| formula | space group | method | remark | ΔE_f [eV/atom] |
|---|---|---|---|---|
| MnIn2AlO6 | R3 | r2SCAN-L | doubtful: it includes the strain energy of another functional's geometry | -2.11 |
| Cu2ZnSiS2Te2 | C2 | PBEsol | - | -0.33 |
| Y5NbZn6 | Immm | HSE06 | doubtful: it includes the strain energy of another functional's geometry | -0.26 |
| HfMnPt2 | P4/mmm | WC | - | -0.77 |
| Sr2RuAlSe6 | Fm-3m | r2SCAN | - | -0.91 |
| GaBP2 | Aem2 | r2SCAN+rVV10 | - | 0.03 |
| MgSnBi2 | I-42d | LDA | doubtful: it includes the strain energy of another functional's geometry | 0.02 |
| LuTaN2O | P21/c | MACE-MPA-0 (machine-learned potential) | - | -2.07 |